Computed values

Sn4Ti3Y2 in Pnma, No. 62
functional: DFT-r2SCAN
yttrium 4d occupation number per atom: 2.2
occupied Y 4d band centre relative to E_F: -2.16 eV
titanium 3d occupation number per atom: 2.9
occupied Ti 3d band centre relative to E_F: -1.35 eV
tin 5s occupation number per atom: 1.4
occupied Sn 5s band centre relative to E_F: -7.79 eV

Zr4Co3Rh in R-3m
functional: DFT-r2SCAN
zirconium 4d occupation number per atom: 3.1
occupied Zr 4d band centre relative to E_F: -2.51 eV
cobalt 3d occupation number per atom: 7.7
occupied Co 3d band centre relative to E_F: -2.51 eV
rhodium 4d occupation number per atom: 8.2
occupied Rh 4d band centre relative to E_F: -3.45 eV

C8H20N10Ni in P21/c
functional: r2SCAN+rVV10
hydrogen 1s occupation number per atom: 0.6
normalized first moment of the occupied H 1s projected density of states about the VBM: -7.17 eV

Au2IrSc4 in R-3m, No. 166
functional: DFT-r2SCAN
scandium 3d occupation number per atom: 1.8
occupied Sc 3d band centre relative to E_F: -2.44 eV
iridium 5d occupation number per atom: 8.1
occupied Ir 5d band centre relative to E_F: -2.91 eV
gold 5d occupation number per atom: 9.5
occupied Au 5d band centre relative to E_F: -5.69 eV

CuRh5 in P4/mmm, No. 123
functional: DFT-r2SCAN
rhodium 4d occupation number per atom: 8.2
occupied Rh 4d band centre relative to E_F: -3.06 eV
copper 3d occupation number per atom: 9.7
occupied Cu 3d band centre relative to E_F: -2.76 eV

NiSnTe in Pca21
functional: DFT-r2SCAN
nickel 3d occupation number per atom: 8.9
occupied Ni 3d band centre relative to E_F: -1.98 eV
tin 5s occupation number per atom: 1.6
occupied Sn 5s band centre relative to E_F: -6.92 eV
tin 5p occupation number per atom: 2.5
occupied Sn 5p band centre relative to E_F: -3.10 eV

LaNiIrSnP in P4/nmm
functional: DFT-r2SCAN
iridium 5d occupation number per atom: 7.8
occupied Ir 5d band centre relative to E_F: -3.61 eV
tin 5s occupation number per atom: 1.3
occupied Sn 5s band centre relative to E_F: -8.14 eV
tin 5p occupation number per atom: 2.9
occupied Sn 5p band centre relative to E_F: -3.78 eV

Sn4PdNi in P4/mmm, No. 123
functional: DFT-r2SCAN
nickel 3d occupation number per atom: 8.9
occupied Ni 3d band centre relative to E_F: -2.14 eV
palladium 4d occupation number per atom: 9.3
occupied Pd 4d band centre relative to E_F: -3.93 eV
tin 5s occupation number per atom: 1.5
occupied Sn 5s band centre relative to E_F: -7.57 eV